DFT results

Crystal  Space group  Theory  Remark  ΔH_f [eV/atom]
orthorhombic HfNb₂Sb  Cmcm, #63  PET-MAD-S 1.6 (machine-learned potential)  -  -0.35
HfCoSi  P4/nmm  HSE06  doubtful: it includes the strain energy of another functional's geometry  -0.70
orthorhombic LuPtAl  Pnma, #62  r2SCAN+SOC  doubtful: it includes the strain energy of another functional's geometry  -1.26
YSc2InN4  C2/m  SCAN  doubtful: it includes the strain energy of another functional's geometry  -1.55
monoclinic HfZr₂Se₃Te₃  Cm, #8  rVV10  -  -1.05
tetragonal Fe₄Co₃Pd  I4/mmm, #139  PBEsol  -  0.04
triclinic ordered Rb₄Si₀.₅Ge₀.₅O₄  P1, #1  PBEsol  -  -1.86
orthorhombic Pd₅CuGa₆  Cmmm, #65  PET-OMat-S (machine-learned potential)  -  -0.47
HgZnS2  Pmn21  MS1  doubtful: it includes the strain energy of another functional's geometry  -0.44
orthorhombic Au₄In₃Sb  Pmm2, #25  r2SCAN+D3(BJ)-ATM  -  -0.19
Mg2MnI3Br3  P1  LDA  doubtful: it includes the strain energy of another functional's geometry  -1.29
monoclinic MgZn₂Al₃Sb₃Te₃  Cm, #8  PET-OMat-S+D3(BJ) (machine-learned potential)  -  -0.27
MoReS4  Cm  vdW-DF2  doubtful: it includes the strain energy of another functional's geometry  -0.59
hexagonal Zr₆VSb₂  P6̄2m, #189  r2SCAN  -  -0.50
orthorhombic BaCoSi₂  Pmmn, #59  PBEsol  -  -0.58
Ga2Al2NP3  R3m  SevenNet-0+D3(BJ) (machine-learned potential)  -  -0.50
orthorhombic Ac₂Cu₂O₂SeS  Imma, #74  r2SCAN  -  -2.25
tetragonal LaPdBi₂  P4/nmm, #129  r2SCAN+SOC  -  -0.79
triclinic RaBr₄  P1̄, #2  MS2  doubtful: it includes the strain energy of another functional's geometry  -1.47
tetragonal Ag₈Ga  I4/mmm, #139  LDA  doubtful: it includes the strain energy of another functional's geometry  0.01
orthorhombic ordered K₀.₅Na₀.₅Ta₀.₅Nb₀.₅O₃  Pmmm, #47  HSE06  -  -2.69
orthorhombic ordered ZnSe₀.₄Te₀.₆  Imm2, #44  r2SCAN  -  -0.66
Zr2SeS  Pc  r2SCAN  -  -1.67
tetragonal TaNiGa  I4mm, #107  r2SCAN-L  doubtful: it includes the strain energy of another functional's geometry  -0.27